{"formula": "FLaTe", "sg": "P63/mmc", "xc": "r²SCAN+rVV10", "formation energy per atom [eV atom⁻¹]": -3.09}
{"formula": "CsI3Li2", "sg": "Cmcm", "xc": "r²SCAN+rVV10", "formation energy per atom [eV atom⁻¹]": -1.51}
{"formula": "Ti3P-type GeTa3", "xc": "DFT (r2SCAN)", "formation energy per atom [eV atom⁻¹]": -0.33}
{"formula": "CoN3NaSr2", "sg": "P21/m", "xc": "DFT (r2SCAN)", "formation energy per atom [eV atom⁻¹]": -0.48}
{"formula": "Ba2In2Pd3PtTl2", "sg": "Pm", "xc": "DFT (r2SCAN)", "formation energy per atom [eV atom⁻¹]": -0.63}
{"formula": "CoO3Pr", "sg": "R-3c", "xc": "DFT (r2SCAN)", "formation energy per atom [eV atom⁻¹]": -2.48}
{"formula": "BaFe3Si3", "sg": "P63/m", "xc": "DFT (r2SCAN)", "formation energy per atom [eV atom⁻¹]": -0.05}
{"formula": "BaCrP", "sg": "P4/nmm", "xc": "r²SCAN+rVV10", "formation energy per atom [eV atom⁻¹]": -0.81}